Crystal; Space group; Method; Hole effective mass in the ab plane [m_e]; Hole effective mass along the c axis [m_e]
tetragonal ZrTl2F6; No. 136; r²SCAN; 2.0; 1.0